crystal; symmetry; system; method; remark; ω_max(Γ) [cm-1]
MnCo; Pmma; +1% biaxial strain in the (001) plane, other dimensions held; MEAM (force field); without LO-TO splitting; 239
Pb2SBr2; R-3m; -; LDA; without LO-TO splitting; 221
SrAu5; P6/mmm; on the lattice of SrPt5; LDA; without LO-TO splitting; 276
Ru2Al3; P-3m1; -; HSE06; without LO-TO splitting; 368